Simulation summary

r²SCAN-D4//ωB97X-D3(BJ) predicts that the gas-phase dissociative electron attachment e⁻ + HfOCl → HfO⁻ + Cl (remark: not checked against measurements) has a minimum energy thermochemically required for the reaction at 0 K of 3.79 eV.